Simulation summary

compound & symmetry & theory & density of states within about 0.4 eV of the Fermi level [states/eV per atom] \\
\hline
hafnium bismuth silicide (Hf$_{18}$BiSi$_{11}$) & Amm2 & HISS & 0.432 \\